DFT results

B3LYP-D4/C-PCM with 12 explicit outer waters gives Bi(NO3)2(H2O)4⁺ (aq) (dodecahedral, singlet, ligand bound by 4 O; ligand, in any protonation state: nitrate) (remark: a structure keeps a stray imaginary mode) an average Bi–O(ligand) bond length of 2.635 Å, a ⟨r(Bi–OH2)⟩ of 2.434 Å, a number of hydrogen bonds accepted from the solute by outer-shell water molecules of 8 and a hydrogen-bond number N_HB (donor: outer waters, acceptor: solute) of 5.